DFT results

compound & symmetry & theory & remark & enthalpy of formation [eV atom⁻¹] \\
\hline
GaAlNaLiS$_4$ & I-4 & DFT-HSE06 & - & -1.24 \\
GeAs$_2$Te$_4$ & R-3m & optB88-vdW & - & -0.04 \\
PtW & P4/nmm & MS-PBEl & - & -0.22 \\
Ru$_3$Sb$_2$ & P-3m1 & optB86b-vdW & - & 0.23 \\
La2Ir & P-3m1 & rev-vdW-DF2 & - & -0.57 \\
CdScLaZn & F-43m & PET-OMat-S (machine-learned potential) & - & -0.25 \\
Ce4Mn4Si3Ge & I4mm & DFT-HSE06 & - & 0.02 \\
ZnHfSc$_2$ & P4/mmm & DFT-r2SCAN & - & -0.19 \\
Mo$_3$Ti$_3$Ge$_2$Si & P-62m & r2SCAN-L & - & -0.48 \\
InAl3P3As & Pm & DFT (LDA) & - & -0.49 \\
LiKSe & P-6m2 & DFT-r2SCAN & - & -1.35 \\
Hg$_4$MgSe$_3$Te$_2$ & R3m & DFT-PBEsol & - & -0.34 \\
HfRuAl2 & F-43m & SCAN+rVV10 & - & -0.61 \\
orthorhombic lanthanum indate & Pnma & r2SCAN+D3(BJ)-ATM & doubtful: it includes the strain energy of another functional's geometry & -2.84 \\
V2MoRh & Fm-3m & RPA@r2SCAN & - & -0.24 \\
NaKRbSb & F-43m & MACE-MPA-0 (machine-learned potential) & - & -0.38 \\
delafossite ScCuO2 & R-3m & RPA@r2SCAN & - & -2.64 \\
PbThK$_2$SeS$_3$ & Pm & LAK & doubtful: it includes the strain energy of another functional's geometry & -1.70 \\
KCsH$_2$ & R3m & r2SCAN+D4 & - & -0.29 \\
BaCaSn & Pnma & DFT-r2SCAN & - & -0.83 \\
Au$_2$ScLaO$_6$ & P2/m & SevenNet-0 (machine-learned potential) & - & -1.76 \\
bismuth oxysulfide (Bi$_2$O$_2$S) & P-3m1 & DFT-PBEsol & - & -0.99 \\
BeCdSe$_2$ & Cm & DFT-PBEsol & - & -0.63 \\
NiRhV$_6$ & Pm-3 & DFT-PBEsol & - & -0.25 \\
Mo$_2$TiNb & F-43m & DFT-HSE06 & - & -0.02 \\
BiNaTe$_2$ & R-3m & GAM & - & -0.43 \\
Cd$_4$Se$_3$Te & R3m & DFT-HSE06 & - & -0.71 \\
Al3GaGeAs2Se & Cm & DFT-PBEsol & - & -0.35 \\
AlIn$_3$N$_3$P & P3m1 & DFT-r2SCAN & - & -0.26 \\
ordered AgInSe$_{0.5}$S$_{0.5}$Te & C2 & SevenNet-0 (machine-learned potential) & - & -0.36 \\
AlZn$_2$PN$_4$ & I-4 & AM05 & - & -0.83 \\
InAl$_2$Y$_3$N$_6$ & C2/m & PET-MAD-S 1.6 (machine-learned potential) & - & -1.24 \\